Calculated properties

WMo3S8 (space group P-6m2) / PET-OMAD-S+D3(BJ) (machine-learned potential) / volume: 16 Å³ per atom
Al2PSb (space group R3m) / HSE06 / volume: 25 Å³ per atom
rhombohedral cesium trichlorogermanate / PBEsol / volume: 29 Å³ per atom
AuCuIn2Se4 (space group I-4) / PBEsol / volume: 26 Å³ per atom
MgZnO2 (space group C2/c) / SevenNet-l3i5 (machine-learned potential) / volume: 11 Å³ per atom
AlNbO4 (aluminum orthoniobate) (space group #13) / BLYP / volume: 11 Å³ per atom
Sc2BiSe (space group #166) / PET-MAD-S 1.6 (machine-learned potential) / volume: 23 Å³ per atom
InGa2N2As (space group #44), +0.75% biaxial strain in the (001) plane / r2SCAN / volume: 16 Å³ per atom